| Compound | Symmetry | System | Theory | Mean atomic volume [Å³ per atom] |
|---|---|---|---|---|
| LaYAl2O6 | I-42m | biaxially strained by -3.6% in the (001) plane | MACE-MPA-0 (machine-learned potential) | 10.3 |